crystal  symmetry  functional  volume per atom [Å³/atom]
MgIn2ZnF6  Fm-3m  HISS+SOC  13.9